First-principles data

With r²SCAN, we obtain for MgHg₄STe₄ [I4̄m2] ((001) plane strained biaxially by -1.5%) a unit-cell parameter a of 4.500 Å, a unit-cell parameter c of 32.41 Å, a ρ of 6.928 g cm⁻³, an avg. NN distance rNN of 2.749 Å, a shortest Te–X distance (X in the first shell) of 2.781 Å and a longest Te–neighbour distance in the first coordination sphere of 2.834 Å. With r²SCAN, we obtain for TiFeIrZn [F-43m] (remark: doubtful) an E_form of -0.40 eV per atom. Calculations on CdSnPAs [I2₁2₁2₁] with HISS yield a calculated lowest direct band-gap energy E_dir of 1.157 eV and a harmonic mean of the directional hole effective masses of 0.169 m_e. With SevenNet-l3i5 (machine-learned potential), we obtain for Ca₃SeSi₂C [Cmmm] (remark: doubtful: the cell and its end members may not have kept one structure) an energy of mixing ΔE_mix (reference states: Ca₃SeC₃ and Ca₃SeSi₃, both in space group Cmmm) of -60.03 meV atom⁻¹. Calculations on potassium diiodoaurate [C2/m] with r²SCAN yield an electron effective mass of 0.36 m_e. Calculations on InGaAl₂P₄ [Cm] ((001) plane strained biaxially by -1.5%) with MS1 yield an energy relative to the unstrained structure of 5.003 meV atom⁻¹ and an average in-plane stress (σxx + σyy)/2 (tensile > 0) of -2.413 GPa. With LDA, we obtain for CaPbSe₂ [P4/mmm] an E_form of -1.30 eV per atom. Calculations on 3R-gallium selenide (uniaxial ε_[11̄00] = +2.4%, ε⊥ = 0) with MACE-MPA-0+D3(BJ) (machine-learned potential) yield an energy relative to the unstrained structure of 3.808 meV atom⁻¹ and a uniaxial stress (tension positive) of 2.022 GPa. With PBEsol, we obtain for Hf2Ta3N4 [P-3m1] (on the lattice of Hf2Zr3N4) a DOS near EF (about ±0.2 eV) of 0.375 states/eV per atom. Calculations on tetragonal YC2 [I4/mmm] (+1% biaxial strain in the (001) plane) with HSE06 yield a DOS near EF (about ±0.2 eV) of 0.226 states/eV per atom, a mean Fermi velocity ⟨vF⟩ of 10.52 10⁵ m/s, an energy relative to the unstrained structure of 2.130 meV atom⁻¹ and an average in-plane stress (σxx + σyy)/2 (tensile > 0) of 2.488 GPa. With PBEsol, we obtain for Cd₂SrWO₆ [C2/m] (remark: doubtful: two programs disagree under PBEsol) a frequency of the lowest Γ-point optical mode (negative values denote imaginary frequencies) of 23.54 cm-1. With revTPSS, we obtain for Zr₂RuZn [P4/mmm] a DOS near EF (about ±0.2 eV) of 0.460 states/eV per atom.